compound; symmetry; system; method; remark; result
the gas-phase dissociative ionization e⁻ + ZrF3(OH) → ZrF3 + OH⁺ + 2 e⁻; -; -; CCSD(T)//ωB97X-D3(BJ); not checked against measurements; thermochemical threshold at 0 K 18.52 eV
O in place of one Si atom 0.6 Å below the Co/Si-terminated CoSi(100) surface; -; O relaxes off the site; RPBE on rescaled rev-vdW-DF2 geometries; the same calculation in rev-vdW-DF2 missed its lab check on pure metals; segregation energy relative to the equivalent site 4.4 Å below the surface (negative if this site is favored) -2.21 eV
h-boron nitride; -; Mn_i; DD-RSH-CAM; "a lower state may be missing; this method missed its lab check on levels"; "ZPL position for hole capture by a center of charge +1 3.44 eV; Franck-Condon shift d_FC for capture of a hole by a center of charge +1 0.55 eV; mean phonon energy of the q → q + 1 hole-capture transition with q = +1 119 meV; lower bound on the Huang–Rhys factor S for hole capture in charge state +1 4.6; classical activation energy for non-radiative capture of a hole by the defect with charge +1 3.81 eV; peak emission energy E_em for hole capture at charge +1 (if radiative) 2.89 eV"
(001)-(2×1) surface of Si, clean away from the reaction site; -; "reaction SiH2Cl* → SiH2* + Cl* (decomposition of an adsorbed fragment; the group's Cl moves to a surface Si atom that is three or more bonds from its site, and its Si atom bonds to a surface Si atom that is two bonds from its site) at the two atoms of one dimer (Si-SiH2Cl and Ge-Cl), 2.36 nm² surface cell"; r²SCAN+rVV10; -; "TS distance between the Cl and Si atoms that become bonded 2.30 Å; R(Si-Si) in the transition-state geometry, new bond 3.08 Å; d(Si–Cl) at the TS (bond cleaved) 2.49 Å; lower bound on the TS imaginary frequency 175 cm⁻¹"
formation of neutral [Cr(OH)2(H2O)2] plus H2O and H⁺ from the [Cr(OH)(H2O)4]⁺ cation in water; -; -; PBE0-D3(BJ)/SMD//B3LYP-D4 with 12 explicit outer waters; "the same calculation in ωB97M-V/SMD missed its lab check; the method's mean absolute error on like measurements is 2.2 log units"; acid ionization constant (pK_a) at 25 °C 7.4
Cu interstitial in a-Si3N4; -; charge state q = -1, lowest-energy site per supercell, averaged over supercells; r2SCAN meta-GGA; "a learned potential made the glass; the guest binds to a flaw of the glass in some cells"; "Q_B(Cu) 0.44 e; total magnetic moment 0 μ_B"
fluorine substituting for oxygen in amorphous indium gallium zinc oxide (In:Ga:Zn = 2:1:1); -; O site with d(O–Ga) = 1.87 Å and d(O–In) = 2.10, 2.25 Å in the defect-free cell; HISS; "a learned potential made the glass; not checked against measurements; one site in one model"; (+/-) transition level below the conduction band -0.79 eV
atomic F adsorbed on GaN(10-10), with one OH on each top Ga and one H on each top N; -; coverage 1.01 per nm²; r²SCAN+rVV10; "not checked against measurements; a bond of the surface opens"; "binding energy to the surface (negative if bound) -1.99 eV; binding energy relative to ½ F2 (negative = more stable than ½ F2) -1.13 eV"
amorphous TiO2 network; -; reaction Ti-O + H2O → Ti-OH + H-O of one molecule with one Ti-O bond, for one representative 1.92 Å Ti–O bond, attacked Ti coordinated by 6 O, leaving O by 3 Ti, at 97° and 155° to the breaking bond; PBE0-D3(BJ) on r²SCAN+rVV10 geometries; "not checked against measurements; a learned potential made the glass; other bonds change too; the search is unsure in glasses with a metal"; initial-state energy (molecule next to the bond) referenced to the free gas and the bare glass 0.47 eV
abstraction reaction WCl5 + CH3 → WCl4 + CH3Cl in the gas phase; -; -; CCSD(T)//ωB97X-D3(BJ); "the same calculation in ωB97M-V missed its lab check on transition metals' reaction enthalpies; strong spin-orbit coupling is left out"; molar reaction enthalpy Δ_rH at T = 298 K -87.2 kJ/mol
amorphous Al2O3 with 7.2 OH per nm²; -; Si2H6 adsorbed, 1.11 nm² cell, gas at 10 Pa; transition-state theory on HSE06-D3(BJ)//r²SCAN+rVV10; "not checked against measurements; includes a surface proton's move; one patch of a glass that a learned potential made; the slab has a lower form"; base-10 logarithm of the equilibrium fractional coverage of the intact adsorbate at 250 °C, without reactions -5.3
TiO2 (rutile phase, 8-f.u. supercell, 4 Ti replaced with Sn); -; one special quasirandom structure, stress-free, Cm, axes referred to ideal rutile with a ≤ b, single-domain state at 0 K, strain held fixed; GGA-PBEsol; "the same calculation in r2SCAN+rVV10 missed its lab check; the cell is polar, so this may be a frozen ferroelectric's response; undoped rutile TiO2 comes out much too soft"; "lowest principal static dielectric constant 28.6; intermediate principal static relative permittivity 45.7; static dielectric constant ε_s (largest principal component) 50.6"
the reaction Ru(CH3)F4* → RuF4* + CH3* on Al-terminated RuAl(100); -; -; rev-vdW-DF2; this method puts whole depositions too far uphill; reaction energy with each species adsorbed separately -0.28 eV
wz-AlN:Ca,Si with 16.7% Ca and 16.7% Si as percentages of all cation sites; -; single-domain (0001) epitaxial film, -3% biaxial strain, alloy modeled by one Al32Ca8Si8N48 SQS; r2SCAN meta-GGA; not checked against measurements; "C11 348 GPa; C12 155 GPa; C13 100 GPa; C33 332 GPa; C44 80 GPa"
the reaction CHNH2* → NH2* + CH* on Ru(0001); -; -; RPBE//rev-vdW-DF2; -; transition-state energy relative to the adsorbed reactant 0.88 eV
Si3Ge (P-4m2) with B on 2.08% of the Si sites (7.5×10²⁰ cm⁻³); -; ordered alloy, periodic array of neutral dopants, site beside 4 Si, at the undoped r2SCAN lattice, site symmetry -42m, no spin-orbit coupling; HSE06 on r²SCAN geometries; "this method missed its lab check; another form is close in energy, and other methods may prefer it"; "hole effective mass from the plasma frequency 0.344 mₑ; unscreened plasma frequency 1.74 eV"
amorphous form of Ga2O3; -; Ga atom (bonded to 5 O at 1.85 to 2.02 Å) (the highest in coupling of 3 such), quenched sample no. 2, free of defects; r²SCAN with semicore states; "such values missed their lab check; a learned potential made the glass"; ⁷¹Ga quadrupole coupling constant (C_Q) -10.0 MHz
dissociation of adsorbed SiF4 into adsorbed SiF3 and F on Mo/Si-terminated tetragonal MoSi2(110); -; -; harmonic transition-state theory on optB88-vdW//rev-vdW-DF2; "the same calculation in rev-vdW-DF2 missed its lab check on barriers; DFT didn't follow the whole path"; "log10 k_fwd (s⁻¹) at 200 °C 7.3; log10 k_fwd (s⁻¹) at 300 °C 8.1; log10 k_fwd (s⁻¹) at 400 °C 8.7; log₁₀(k_−1/s⁻¹), reverse step, per site with θ = 1 for each reacting adsorbate, T = 300 °C 3.6; log₁₀ of the surface reaction probability per collision from the gas phase at 300 °C -4.0"
amorphous Si3N4 with 4.3×10¹⁴ cm⁻² NH2 and 4.3×10¹⁴ cm⁻² NH; -; "H2 adsorbed on a full inhibitor layer of butanoic acid (bound by nPrCOOH + NH2* → C4H7O2* + NH3; 4.3 per nm²), 1.16 nm² supercell"; HSE06-D3(BJ)//r²SCAN+rVV10; "r2SCAN+rVV10 missed its lab check on layers' densities and losses; one patch of a glass that a learned potential made; the slab has a lower form"; molecular ΔE_ads (negative for binding) -0.12 eV
gaseous TiF4(NCMe); -; name: (acetonitrile)tetrafluorotitanium; binary-encounter-Bethe (BEB) theory on Hartree-Fock orbitals with an ωB97M-V threshold; "not checked against measurements; Hartree-Fock's electronic state may differ from DFT's"; "electron-impact total ionization cross section (TICS) at 200 eV 10.6 Å²; electron-impact total ionization cross section (TICS) at 500 eV 6.88 Å²; electron-impact total ionization cross section (TICS) at 1000 eV 4.36 Å²"
bixbyite In2O3; Ia-3; C on O's site next to F on O's site, in its lowest form at each charge; DD-r²SCAN; "the pair may not be bound; its two charges lie on unlike sites or axes; not checked against measurements"; "(3+/+) transition level above the valence band 2.75 eV; pressure coefficient of the (+3/+1) transition level relative to the valence band maximum -25 meV/GPa; shift per unit pressure of the (+3/+1) trap depth measured from the conduction band edge, E_C − E_T 61 meV/GPa"
diamond cubic elemental silicon; -; Nb_i, charge 0, spin 1/2, about C3v symmetry, nucleus: Si with 4 Si at 2.36 Å, 5.93 Å from the atom with the most spin, mean of 3 alike; HSE06 hybrid DFT; "sensitive to the k-mesh; the isotropic part lacks core polarization"; "²⁹Si isotropic hyperfine coupling constant -10.4 MHz; axial spin-dipolar term b of the ²⁹Si A-tensor (A∥ = a_iso + 2b) -0.69 MHz"
gaseous EtPO3H2; -; name: ethylphosphonic acid; binary-encounter-Bethe (BEB) theory on Hartree-Fock orbitals with an ωB97M-V threshold; not checked against measurements; "ionization rate constant K_iz for Maxwellian electrons at T_e = 2 eV 1e-16 m³/s; ionization rate constant K_iz for Maxwellian electrons at T_e = 3 eV 1.2e-15 m³/s; ionization rate constant K_iz for Maxwellian electrons at T_e = 5 eV 1e-14 m³/s; ionization rate constant K_iz for Maxwellian electrons at T_e = 10 eV 6.6e-14 m³/s"
vacancy of As beside a vacancy of As in free-standing monolayer arsenene (buckled honeycomb); -; -; rev-vdW-DF2; "depends on the cell's size; not checked against measurements"; "formation energy in the neutral charge state (μ_As from bulk As) 1.94 eV; formation energy when neutral (with As from the monolayer itself) 2.19 eV"